First-principles data

reaction Ru(dmpd)2* + H* → Ru(dmpd)* + Hdmpd* on Ru(0001), Hdmpd: 2,4-dimethyl-1,3-pentadiene, dmpd: 2,4-dimethylpentadienyl / harmonic transition-state theory on optB88-vdW//rev-vdW-DF2 (remark: the same calculation in rev-vdW-DF2 missed its lab check on barriers; the path may rise further; the barrier may be far too high, as the path may not begin at the reactant's lowest pose; only an estimate, as no saddle converged) / log10 of the forward rate constant in s⁻¹ (200 °C, per site at unit coverages): 6.0 / log10 of the forward rate constant in s⁻¹ (300 °C, per site at unit coverages): 7.1 / log10 of the forward rate constant in s⁻¹ (400 °C, per site at unit coverages): 7.8 / log10 of the backward rate constant in s⁻¹ (300 °C, per site at unit coverages): -12.8
single Mn adatom at a close-packed step on the Ag(100) surface / transition-state theory on RPBE with r2SCAN+rVV10's prefactor (remark: the same calculation in r2SCAN+rVV10 missed its lab check on barriers) / rate per path of hopping on the terrace (25 °C): 80000 s⁻¹ / rate per path of hopping on the terrace (100 °C): 2.7e+06 s⁻¹ / rate per path of hopping on the terrace (250 °C): 1.5e+08 s⁻¹ / rate per path of hopping on the terrace (400 °C): 1.4e+09 s⁻¹
clean TiC(100) surface, ordered monolayer of the thiol C8H18S (R-SH → RS* + ½ H2, R = octyl), packing density 3.57 molecules/nm², 1 per supercell / rev-vdW-DF2 (remark: this kind of calculation missed its lab check; such changes were mostly too negative) / change in work function on coating: -1.80 eV
a-InGaZnO (In:Ga:Zn = 2:1:3), O atom (bonded to 1 Ga and 2 Zn at 1.80 to 1.92 Å), pristine structure from quench run 7 / r2SCAN (remark: such values missed their lab check; a learned potential made the glass) / quadrupole coupling C_Q of ¹⁷O: 5.18 MHz / field-gradient asymmetry η: 0.29
inward diffusion of N at the Si/Ti-terminated TiSi(210) surface, axes b < c < a, the most weakly bound atom of an adsorbed layer of 10.3 N atoms/nm² (10 per cell), with the others left on the surface, from its most stable site up to 2.15 Å deep to that 2.15 to 4.3 Å deep / BEEF-vdW on rescaled rev-vdW-DF2 geometries (remark: not checked against measurements; the layer reconstructs the surface, and other reconstructions may be lower) / overall barrier (without zero-point energy): 1.95 eV
one hydrogen atom on suspended defect-free monolayer 1H-WS$_2$, permeation TS / rev-vdW-DF2 on r2SCAN+rVV10 geometries (remark: bonds of the sheet break open) / net spin moment: 1 μB
interstitial F near the a-Al$_2$O$_3$/a-InGaZnO$_4$ interface, site in a-Al$_2$O$_3$ at 0.2 Å from interface no. 1, coordinated by 2 Al in the +1 state and by 3 Al in the -1 state / HISS (remark: one site in one model; shallow levels aren't counted; includes a wider rearrangement of the stack; the defect moves or rebonds away from this site) / stable charge with the Fermi level at the VBM of amorphous InGaZnO4: 1 e / stable charge with the Fermi level at the CBM of amorphous InGaZnO4: -1 e
the aqueous cleavage of the Sc-O bond of Sc(OH)F(H2O)-OSc(OH)2(H2O) (a cluster model of Sc2O3) by HCl, 3 further explicit waters, etchant at 1 mol/L, its parts already together, an alternative to the lowest path found, a path on which the metal first binds the new group / ωB97M-V/C-PCM//B3LYP-D4 (remark: this method missed its lab check; the metal has fewer neighbors than in many solids, so may react far more easily than its film; the metal may hold too few waters; ωB97M-V's barriers on metals are below measured ones; forms with a further bridge, which can be much lower, were left out) / Gibbs energy barrier at 25 °C (largest rise from the reactants or any minimum reached first): 64.5 kJ/mol
α-cristobalite SiO2(101) with 4.9 single silanols per nm², reaction O-InMe(dmp)* + NH3 → O-In(NH2)(dmp)* + CH4 (co-reactant's ligand exchange; following O-H* + InMe2(dmp) → O-InMe(dmp)* + CH4; the grafted In is bonded to one O of the surface; dmp = 3-dimethylaminopropyl), 1.63 nm² cell / rev-vdW-DF2//r2SCAN+rVV10 (remark: r2SCAN+rVV10 missed its lab check on barriers; a higher saddle may lie on the way) / activation barrier (from the adsorbed state): 1.30 eV / transition-state energy (relative to the separated reactants): 0.65 eV
elemental silicon (Si), Al$_{Si}$–Se$_{Si}$, net spin moment: 0 μB for charge +1, 1 μB for charge 0 / HISS (remark: this method missed its lab check) / transition level above valence band (+1/0): 1.21 eV / transition level below conduction band (+1/0): 0.21 eV
clean AlN(10-10) surface, ordered monolayer of the phosphonic acid C11H25O3P (R-PO(OH)2 → RPO3H* + H*, R = undecyl, H* on a surface anion), packing density 4.32 molecules/nm², 2 per supercell / r2SCAN+rVV10 on rev-vdW-DF2 geometries (remark: this kind of calculation missed its lab check; such changes were mostly too negative; protons moved, so the layer isn't quite the equation's product; the molecules pull a cation off the surface, and may etch it) / change in work function on coating (the step in the vacuum level, with no band bending): -0.62 eV
clean β-Ga$_2$O$_3$(010) surface, C atom (in C4H10Al; bonded to 3 H and C; 2.5 Å above the adsorbate-free surface's top heavy atom) of reacted AlEt3 (split into C4H10Al (on Ga and O) and C2H5 (on Ga)), 0.73 nm⁻² coverage / PBEsol ΔSCF on r2SCAN+rVV10 geometries (remark: not checked against measurements; the surface is metastable, as it has a lower form; other products may be lower) / core-level C 1s binding-energy shift (relative to C bonded to 3 H and C in gaseous AlEt3): -0.31 eV
gas-phase oxidative addition of HI to Ir(CH$_2$CHCH$_2$)(CO)$_3$ to form IrH(CH$_2$CHCH$_2$)I(CO)$_3$ / transition-state theory with Eckart tunneling on PBE0-D3(BJ)//ωB97X-D3(BJ) (remark: the same calculation in ωB97M-V missed its lab check on rates; part of the path wasn't followed, so the barrier may be higher; may be far slower at low pressure) / log10 of the rate constant in cm³ molecule⁻¹ s⁻¹ (100 °C, high-pressure limit): -18.1 / log10 of the rate constant in cm³ molecule⁻¹ s⁻¹ (200 °C, high-pressure limit): -17.0 / log10 of the rate constant in cm³ molecule⁻¹ s⁻¹ (300 °C, high-pressure limit): -16.3 / log10 of the rate constant in cm³ molecule⁻¹ s⁻¹ (400 °C, high-pressure limit): -15.8
Os (P63/mmc), Y migration by the vacancy mechanism, on Os's site, paired with a vacancy of Os / optB86b-vdW on r2SCAN geometries (remark: the same calculation in r2SCAN missed its lab check on differences between solutes) / activation energy of diffusion with equilibrium vacancies: 5.38 eV / activation energy of diffusion at a fixed vacancy concentration: 2.08 eV
a-InGaZnO (In:Ga:Zn = 1:3:2), O atom (bonded to 2 Ga and 1 Zn; 3.07 Å from the defect) at an O vacancy holding two H (charge 0; as two H on metals; the missing O was bonded to 1 Ga and 3 Zn; nearest metals Zn at 1.7 Å, Zn at 2.0 Å, Ga at 2.3 Å, Zn at 2.9 Å and Ga at 3.2 Å) / LAK on r2SCAN geometries (remark: such values missed their lab check; a learned potential made the glass) / quadrupole coupling C_Q of ¹⁷O: 6.02 MHz
amorphous Ga-Zn oxide (Ga:Zn = 1:1), Zn atom (with a share of the trapped electrons; neighbours O at 1.95, 1.96 and 2.50 Å; nearest metal Ga at 2.34 Å; 2.27 Å from the defect) at interstitial H (charge -1; as a hydroxyl; nearest metals Zn at 2.2 Å, Zn at 2.3 Å, Zn at 2.4 Å, Zn at 2.5 Å and Zn at 2.8 Å) / r2SCAN ΔSCF (remark: not checked against measurements; a learned potential made the glass; metals trap two of the electrons; includes a lasting rearrangement of the glass; without the cell's charged background, about 0.2 eV higher per unit of positive charge) / core-level Zn 2p binding-energy shift (relative to its element's mean in the defect-free film): 0.28 eV
one selenium atom on free-standing monolayer hexagonal BN with a four-atom pore made by removing one N and its three neighbours / HSE06-D3(BJ) on r2SCAN+rVV10 geometries (remark: barely checked against measurements) / binding energy (at its deepest site, against the free atom, positive if bound): 6.06 eV
the reaction N2H4* + I* → NH2NH* + HI* on Cu(111) / harmonic transition-state theory on RPBE//rev-vdW-DF2 (remark: the path's real top is probably higher; a lower minimum lies just before the saddle; only an estimate, as no saddle converged) / log10 of the forward rate constant in s⁻¹ (200 °C, per site at unit coverages): -6.8 / log10 of the forward rate constant in s⁻¹ (300 °C, per site at unit coverages): -3.4 / log10 of the forward rate constant in s⁻¹ (400 °C, per site at unit coverages): -1.0
monoclinic hafnium(IV) oxide, Sr$_{Hf}$–V$_{O}$, charge +1, spin 1/2, on the O site with 3 Hf at a mean 2.08 Å, about C1 symmetry, nucleus: Hf with 7 O at 2.02 to 2.26 Å, 4.19 Å from the atom with the most spin / HSE06 (remark: this charge is never the stable one; the isotropic part lacks core polarization) / isotropic ¹⁷⁷Hf hyperfine coupling a: 1.95 MHz / axial ¹⁷⁷Hf hyperfine coupling b (A∥ = a + 2b): 1.13 MHz
monoclinic Ga$_2$O$_3$ (β phase, C2/m) with a substitutional P density of 6.3×10²⁰/cm³ (1.67% of the Ga lattice sites), periodically repeated neutral dopants, site with 4 O neighbors and point symmetry m, r2SCAN lattice constants of the pristine host, no SOC / LAK on r2SCAN geometries (remark: not checked against measurements) / Fermi level above the conduction band edge (undoped host with as many electrons in rigid bands): 1.192 eV / density of states at the Fermi level (undoped host with as many electrons in rigid bands): 2e+21 per eV per cm³
clean 2×1-reconstructed Si$_{0.5}$Ge$_{0.5}$(001) surface, band of the bend of SiH bonded to two Ge and Si (the higher in wavenumber of 2 such; one mode per cell) at the reacting site after the step BH3(g) → BH2* + H* (at the two atoms of one dimer (bare Si and bare Si)), A$_{cell}$ = 2.5 nm² / r2SCAN+rVV10 (remark: the product may have lower forms) / harmonic wavenumber: 614 cm-1 / harmonic wavenumber with D in place of H: 451 cm-1
germanium (Ge), S$_{Ge}$–V$_{Ge}$, at the measured lattice, charge -1, spin 1/2, about Cs symmetry, nucleus: Ge with 4 Ge at 2.45 to 2.51 Å, 4.44 Å from the atom with the most spin, mean of 2 alike / HSE06 (remark: probably depends on the cell's size; sensitive to the k-mesh; the isotropic part lacks core polarization) / isotropic ⁷³Ge hyperfine coupling a: -7.51 MHz / axial ⁷³Ge hyperfine coupling b (A∥ = a + 2b): -0.82 MHz
SiH3N(CH3)2 adsorbed on Si-terminated PtSi(011) (axes b < a < c) precovered with 3.8 CH2CHCH2 per nm², 1.58 nm² cell / rev-vdW-DF2 / net Bader charge on the adsorbate: 0.00 e / work function change on adsorption: -0.13 eV / highest harmonic wavenumber of the adsorbate: 3000 cm-1
gas-phase ligand-exchange reaction NbH$_3$F$_2$ + AlH$_3$ → NbH$_4$F + AlH$_2$F / ωB97M-V//ωB97X-D3(BJ) (remark: not checked against measurements) / reaction enthalpy at 298 K: 41.1 kJ/mol / Gibbs energy of reaction at 100 °C and 1 bar: 32.1 kJ/mol / Gibbs energy of reaction at 200 °C and 1 bar: 29.6 kJ/mol / Gibbs energy of reaction at 300 °C and 1 bar: 27.1 kJ/mol / Gibbs energy of reaction at 400 °C and 1 bar: 24.5 kJ/mol
a-InGaZnO (In:Ga:Zn = 2:1:2), O atom (neighbours Ga at 1.90 Å (which has 4 O), Zn at 2.02 Å (4 O), In at 2.13 Å (5 O), In at 2.32 Å (5 O); 1.67 Å from the defect) at an O vacancy (charge +2; the missing O was bonded to 2 In, 1 Ga and 1 Zn; nearest metals Ga at 1.6 Å, Zn at 2.1 Å, In at 2.6 Å, In at 2.8 Å and Zn at 3.4 Å), broadened by 1 eV, energy scale aligned to the experimental peak of ZnO / LAK with a full core hole on r2SCAN geometries (remark: not checked against measurements; a learned potential made the glass) / peak cross-section of the O K-edge absorption (1st of 4 peaks): 1.13 Mb / peak cross-section of the O K-edge absorption (2nd of 4 peaks): 0.64 Mb / peak cross-section of the O K-edge absorption (3rd of 4 peaks): 0.46 Mb / peak cross-section of the O K-edge absorption (4th of 4 peaks): 0.48 Mb
ordered In$_{0.5}$Al$_{0.5}$P (P-4m2), Ta$_{Al}$ center / DD-RSH-CAM / zero phonon line (electron capture at charge +1): 1.23 eV / relaxation energy (electron capture at charge +1): 0.14 eV / mean phonon energy (electron capture at charge +1): 36 meV / lower bound on the Huang Rhys factor (electron capture at charge +1): 3.9 / classical barrier to nonradiative capture (electron capture at charge +1): 2.14 eV / emission peak if radiative (electron capture at charge +1): 1.09 eV
third transition state in the aqueous cleavage of the Si-Si bond of Si(OH)3-SiH2SiH3 (a cluster model of silicon) by water, 3 further explicit waters, in pure water, associative path; at this point: 2 H transfers / B3LYP-D4/C-PCM / Si-Si distance (bond to the leaving group): 3.993 Å / magnitude of the imaginary frequency: 803 cm-1
a-InGaZnO (In:Ga:Zn = 1:2:1), O atom (neighbours Ga at 1.85 Å (which has 4 O), Ga at 1.94 Å (5 O), In at 2.20 Å (6 O)), pristine structure from quench run 6 / r2SCAN ΔSCF (remark: not checked against measurements; a learned potential made the glass) / core-level O 1s binding-energy shift (relative to its element's mean in the defect-free film): -0.26 eV
SiH$_3$Cl* → SiH$_3$* + Cl* on NiSi(111) (Ni/Si-terminated) with 1.9 nm⁻² of preadsorbed N,N'-dimethylacetamidinate, 1.54 nm² cell, Me-amd: N,N'-dimethylacetamidinate / r2SCAN+rVV10//rev-vdW-DF2 (remark: the same calculation in rev-vdW-DF2 missed its lab check on clean surfaces' barriers; the layer rearranges into a higher form than its reference, and a lower one may exist; the saddle has no imaginary mode on a rigid slab; the search may have missed a lower arrangement of the layer; a lower path, on which other bonds change too, may exist; the barrier may be too low, as DFT didn't follow the whole path; getting through the layer probably has a higher barrier) / reverse activation barrier from the separately adsorbed products: 1.23 eV
one Sc atom on free-standing monolayer h-BN with a 21.8° tilt boundary of pentagons and heptagons, with N-N bonds / RPBE on r2SCAN+rVV10 geometries (remark: not checked against measurements; the highest hop lies on one face, not in the crossing) / barrier to pass through the sheet from its deepest site: 4.12 eV
the first transition state in the aqueous cleavage of the Si-N bond of SiF3-NHSi(OH)3 (a cluster model of silicon nitride) by water (helped by H3PO4), 3 further explicit waters, etchant at 1 mol/L, associative path; at this point: Si-O forms / ωB97M-V/SMD//B3LYP-D4 / Si-N Wiberg bond order (bond to the leaving group): 0.83 / intrinsic atomic orbital charge on the central Si: 2.01 e / intrinsic atomic orbital charge on the leaving N: -1.22 e / Si-O Wiberg bond order (forming bond): 0.21
niobium disilicide (NbSi$_2$) (P6$_2$22), C40-type, sheared along [0001] on the (11-20) plane, remaining stresses relaxed to zero / r2SCAN / distance between the Si-Si neighbours that the load stretches most (at 17.5% shear strain): 2.700 Å